Task: estimate the HSE06 result for a tin-for-hafnium substitution (SnHf) in 1T-hafnium disulfide.
Answer: emission FWHM at 300 K for hole capture in charge state -1 0.33 eV

Task: estimate the HSE06 result for Co on Si's site in GeSi3 in P-4m2 (an ordered alloy, on the 1c site with 4 Si neighbours at a mean 2.36 Å) (remark: this method missed its lab check on levels).
Answer: emission FWHM at 300 K for hole capture in charge state -1 0.21 eV

Task: estimate the HSE06 result for a molybdenum-for-hafnium substitution (MoHf) in monoclinic hafnium oxide.
Answer: PL FWHM (300 K, electron capture, initial charge +1) 0.73 eV

Task: estimate the HSE06 result for a phosphorus-for-nitrogen substitution (PN) in hexagonal boron nitride.
Answer: emission FWHM at 300 K for hole capture in charge state -1 0.57 eV

Q: What does HSE06 give for argon in an interstitial position (Ar(i)) in t-zirconia (remark: a lower state may be missing; the carriers may be the host's own; this method missed its lab check on levels)?
A: The emission FWHM at 300 K for hole capture in charge state -1 is 0.46 eV.

Task: estimate the DD-RSH-CAM result for ruthenium in an interstitial position (Ru(i)) in zinc blende aluminum arsenide in F-43m (remark: a lower state may be missing; this method missed its lab check on levels).
Answer: PL FWHM (300 K, electron capture, initial charge +1) 0.28 eV

Q: What does HSE06 give for Ni on Be's site in wurtzite BeO in P63mc (remark: this method missed its lab check on levels)?
A: The emission FWHM at 300 K for hole capture in charge state -1 is 0.81 eV.

Q: What does DD-RSH-CAM give for a potassium-for-carbon substitution (KC) in 4H-silicon carbide (2b site, CN = 4 (Si), d_avg = 1.88 Å) (remark: a lower state may be missing)?
A: The PL FWHM (300 K, electron capture, initial charge +2) is 0.33 eV.

Task: estimate the HSE06 result for lithium in an interstitial position (Li(i)) in bixbyite dysprosium oxide (remark: a lower state may be missing; the carriers may be the host's own; this method missed its lab check on levels).
Answer: emission FWHM at 300 K for hole capture in charge state 0 0.65 eV

Task: estimate the DD-RSH-CAM result for an yttrium-for-strontium substitution (YSr) in cubic strontium titanate in Pm-3m (remark: this method missed its lab check on levels).
Answer: emission FWHM at 300 K for hole capture in charge state 0 0.65 eV

Task: estimate the HSE06 result for a vanadium-for-indium substitution in ZnInGaO4 (indium gallium zinc oxide) in R3m (remark: this method missed its lab check on levels).
Answer: emission FWHM at 300 K for hole capture in charge state 0 0.64 eV

Task: estimate the HSE06 result for B on N's site in Si2ON2 in Cmc21.
Answer: PL FWHM (300 K, electron capture, initial charge 0) 0.73 eV